| compound | case | functional | remark | result |
|---|---|---|---|---|
| hydroxylated anatase TiO₂(001) surface (4.7 terminal OH/nm²) | Cl atom (in Cl2HOTi; bonded to Ti; one of 2 alike) of the adsorbed product of the step O-TiCl3* + H2O → O-TiCl2(OH)* + HCl (earlier: TiCl4 binds at O-H and loses Cl as HCl), areal coverage of 0.78 per square nanometer | PBEsol ΔSCF on r2SCAN+rVV10 geometries | its lab check passed, but had no case like this; the real surface's full reconstruction is left out; the product may have lower forms | core-level Cl 2p3/2 binding energy (from the vacuum level of the adsorbate-free surface, calibrated to one measured line) 204.10 eV |
| am-SiO₂ with a surface concentration of 4.1 Si-CH₃ moieties per nm² | Cl atom (bonded to Zr; Cl-Zr 2.41 Å; one of 2 alike) of intact adsorbed ZrCl4, areal coverage of 0.69 per square nanometer | r2SCAN ΔSCF on r2SCAN+rVV10 geometries | its lab check passed, but had no case like this; one small patch, and a learned potential made the glass; at best metastable, as a reacted form is lower | core-level Cl 2p3/2 binding energy (from the vacuum level of the adsorbate-free surface, calibrated to one measured line) 203.19 eV |
| clean (111) surface of aluminum | Cl atom (bonded to Al of the surface) of the adsorbed product of the step MoO2Cl2 → MoO2Cl* + Cl*, areal coverage of 0.91 per square nanometer | PBEsol ΔSCF on r2SCAN+rVV10 geometries | its lab check passed, but had no case like this; not fully relaxed in its magnetic state; the product may have lower forms | core-level Cl 2p3/2 binding energy (from the Fermi level, calibrated to one measured line) 198.27 eV |
| NH₂/NH-terminated a-Si₃N₄ (4.3 NH₂ nm⁻², 4.3 NH nm⁻²) | Cl atom (bonded to Zr; one of 4 alike) of intact adsorbed ZrCl4, areal coverage of 0.86 per square nanometer | HSE06 ΔSCF on r2SCAN+rVV10 geometries | its lab check passed, but had no case like this; one small patch, and a learned potential made the glass; the surface is metastable, as it has a lower form | core-level Cl 2p3/2 binding energy (from the vacuum level of the adsorbate-free surface, calibrated to one measured line) 202.31 eV |